## GaN (0001) face bearing NH₃ on one in four first-layer Ga atoms and NH₂ on all the others, once it has adsorbed 5.7 HCl/nm², simulation cell with a 1.05 nm² cross-section parallel to the surface
r2SCAN+rVV10 results
remark: a rebuilt layer, which a real surface needn't reach; the polar slab has an unscreened field
mean Bader charge (added Cl held by hydrogen bonds alone): -0.79 e

## AlN(0001), with OH on three in four of the top Al atoms and H2O on the rest, after adsorbing 8.0 HF per nm², 1.00 nm² cell
r2SCAN+rVV10 results
remark: a rebuilt layer, which a real surface needn't reach; the polar slab has an unscreened field; the starting surface has a lower form
mean net atomic charge (Bader) of added F with 1 Al neighbors: -0.88 e
mean F-Al bond length for added F bonded to 1 Al: 1.721 Å

## initially bare CoSi2(111), ending in a Si-Co-Si trilayer, after adsorbing 3.6 N per nm², 1.10 nm² cell
r2SCAN+rVV10 results
remark: a rebuilt layer, which a real surface needn't reach; this coverage is unstable against its neighbours, or a lower structure was missed
mean net atomic charge (Bader) of added N with 3 Si neighbors: -2.34 e
mean N-Si bond length for added N bonded to 3 Si: 1.778 Å

## hydroxylated α-Al2O3(1-102), with 4.1 terminal OH and 4.1 bridging OH per nm², after adsorbing 3.3 HF per nm², simulation cell with a 1.22 nm² cross-section parallel to the surface
r2SCAN+rVV10 results
remark: the starting surface has a lower form
mean net atomic charge (Bader) of added F with 1 Al neighbors: -0.88 e
mean F-Al bond length for added F bonded to 1 Al: 1.775 Å

## I-adsorbed Ge(100) (θ = 1.6 I/nm², clean starting surface: p(2×2), buckled dimers), simulation cell with a 1.28 nm² cross-section parallel to the surface
r2SCAN+rVV10 results
mean net atomic charge (Bader) of added I with 1 Ge neighbors: -0.35 e
mean I-Ge bond length for added I bonded to 1 Ge: 2.548 Å

## initially bare monoclinic WO3(001), after replacing 1.8 O per nm² by S, 1.08 nm² cell
r2SCAN+rVV10 results
mean net atomic charge (Bader) of added S with 1 W neighbors: -0.50 e
mean S-W bond length for added S bonded to 1 W: 2.119 Å